hexagonal TiZnSn intermetallic (space group P6₃/mmc) by PBEsol → lowest zone-centre optic mode frequency (negative when imaginary) 57.46 cm-1
tetragonal W₃MoO₁₂ (tungsten molybdenum oxide) (space group I4mm) by PBEsol (remark: doubtful) → directionally averaged hole effective mass (harmonic mean) 1.646 m_0